Computed values

According to harmonic transition-state theory on optB88-vdW//rev-vdW-DF2, the surface reaction CHCC(ads) + O(ads) → CCC(ads) + OH(ads) on Mo(111) (remark: the same calculation in rev-vdW-DF2 missed its lab check on barriers) has a log10(kf/s⁻¹) at 200 °C, per site at unit coverages of -2.5, a log10(kf/s⁻¹) at 300 °C, per site at unit coverages of 0.2, a log10(kf/s⁻¹) at 400 °C, per site at unit coverages of 2.2 and a log10 kb (s⁻¹ per site, unit coverages) at 300 °C of 10.2. According to harmonic transition-state theory on optB88-vdW//rev-vdW-DF2, the reaction Me-amd* + CH3OH* → HMe-amd* + CH3O* on Ru(10-11) (HMe-amd: N,N'-dimethylacetamidine, Me-amd: N,N'-dimethylacetamidinate) (remark: the same calculation in rev-vdW-DF2 missed its lab check on barriers) has a log10(kf/s⁻¹) at 200 °C, per site at unit coverages of 9.3, a log10(kf/s⁻¹) at 300 °C, per site at unit coverages of 9.8, a log10(kf/s⁻¹) at 400 °C, per site at unit coverages of 10.1 and a log10 kb (s⁻¹ per site, unit coverages) at 300 °C of 7.0.